Computed values

[r2SCAN] Fe₆GeTe₄Se₄ (C222, No. 21): mean atomic volume = 25.8 Å³/atom
[phonons at Γ and the response to a field (r2SCAN)] cubic antiperovskite Ca₃BiN: total (electronic + ionic) dielectric constant passed to AMSET = 24.1, effective POP energy = 35 meV
[r2SCAN] HoNbB4 (P6/mmm): intrinsic (phonon-limited) resistivity along the easy transport direction at 300 K = 7.03 uOhm cm, ratio of the largest to the smallest principal resistivity = 2.06, phonon contribution to the resistivity at 77 K (Ziman formula, r2SCAN meta-GGA) = 0.56 uOhm cm, temperature coefficient of the phonon-limited resistivity at 300 K in r2SCAN = 0.509 % per K, τ_Drude (300 K, r2SCAN) = 27.7 fs, ħω_p (r²SCAN) = 4.56 eV
[HSE06] ErCu₃FeTi₃O₁₂ (R3̄, No. 148), temperature: 300 (remark: without scattering by spins): maximum directional lattice thermal conductivity κ_lat at T = 300 K (BTE with HSE06 force constants) = 2.37 W/m·K, mean phonon thermal conductivity κph at 300 K for isotopically pure material (Boltzmann transport, HSE06) = 2.32 W/m·K, phonon thermal conductivity along a at 300 K from the BTE with HSE06 force constants = 2.37 W/m·K, κL along b at 300 K (BTE, HSE06) = 2.37 W/m·K, lattice thermal conductivity along the c axis at 300 K (BTE, HSE06) = 2.21 W/m·K
[r2SCAN] TiN (P6₃/mmc, No. 194): Allen-Dynes logarithmic average frequency ωln calculated with the r2SCAN functional = 38.1 meV, defect-free London length λL with the r2SCAN functional = 66 nm, ξ0 (clean limit, r2SCAN) = 165 nm, superconducting gap variation over the Fermi surface (r2SCAN) = 71 %, twice the first moment of the Eliashberg function α²F(ω) in r2SCAN = 974 meV²
[PBEsol] PbNb₂O₆ (Pbcn, No. 60): shear modulus of elasticity = 45 GPa, E-modulus = 117 GPa [experimental value: PbNb2O6 (Amm2): Young's modulus 62 GPa (298 K, poled ceramic)]
[isotropic Eliashberg theory in r2SCAN] CaAl₃ (P6₃/mmc, No. 194), spin-orbit: if heavy: isotropic Eliashberg Tc = 1.8 K
[r2SCAN] BiGaO₃ (R3c, No. 161), temperature: 300: c-axis κ_lat at 300 K from first-principles Boltzmann transport (r²SCAN) = 4.62 W/m·K
[r2SCAN] IrCuAl₃ (P3m1, No. 156): mean atomic volume = 15.2 Å³/atom
[r2SCAN] ordered Sn₀.₅Ge₀.₅O₂ (I4₁md, No. 109): E_form = -1.79 eV/atom
[r2SCAN] SrPt₂O₄ (P4₂/mmc, No. 131): net spin moment = 0.00 μB/atom
[r2SCAN+rVV10] ZnB₄N₄ (P3̄m1, No. 164): E_form = -1.22 eV/atom
[Meep, on r2SCAN] BaOs₂Si₂ (Pnma, No. 62): contrast for dense lines and spaces on the mask = 97.1 %, mask-induced best-focus difference between two pitches = 6.1 nm
[r2SCAN] Ca₇ZrTi₈N₁₆ (P4mm, No. 99), (001) facet: surface energy σ = 1.10 J m⁻²
[r2SCAN with independent particles and r2SCANh's gap, where absorption reaches 1 per μm] ZnTiMoO₆ (R3, No. 146), gap: own, wavelength: 532, thickness: 500 (remark: by direct transitions alone, 0.04 eV above the indirect gap): absorption onset (α = 1 μm⁻¹) = 4.22 eV
[r2SCAN] Sr₂CaGa₈ (Immm, No. 71), (107) facet: workfunction = 3.71 eV
[r2SCAN] LiGa2 (Cmmm), (511) surface: workfunction = 3.85 eV
[HSE06] ordered ZnGe₀.₅Si₀.₅As₂ (I4̄, No. 82): computed energy band gap = 1.41 eV
[r2SCAN] ScRh(BO₃)₂ (R3̄, No. 148), temperature: 300: c-axis κ_lat at 300 K from first-principles Boltzmann transport (r²SCAN) = 20.03 W/m·K, lattice heat conductivity over linear thermal expansivity (λ_lat/α) at 300 K with the r2SCAN functional = 5.84 MW/m
[Meep, on r2SCAN] Sc₃TiRh₄AsTe₃ (Pm, No. 6): wire-grid polarizer extinction ratio at 365 nm = 27.5 dB, TM transmittance of the wire-grid polarizer at 365 nm = 65 %
[r2SCAN] Pb₂Ta₂O₇ (Cmc2₁, No. 36): mean atomic volume = 14.2 Å³/atom
[r2SCAN+rVV10] PtAlSn (F4̄3m, No. 216): E_form = -0.70 eV/atom
[Eliashberg theory (on r2SCAN's linear response, with PBEsol's spin-orbit correction)] Ta9W (P4/m), spin-orbit: if heavy: isotropic Eliashberg Tc = 6.2 K, superconducting transition temperature from anisotropic Eliashberg theory in r2SCAN, including any correction for spin-orbit coupling = 6.4 K, electron-phonon coupling constant = 0.84, r2SCAN logarithmically averaged phonon energy ħω_log, with the spin-orbit coupling correction if any = 12.9 meV, linear specific heat coefficient γel (r2SCAN, incl. any SOC correction) = 50.34 mJ/(mol K²), intrinsic London penetration depth from r²SCAN, with any correction for spin-orbit coupling = 40 nm
[r2SCAN] Y₂S₃ (P6₃/m, No. 176): shear modulus of elasticity = 27 GPa, E-modulus = 67 GPa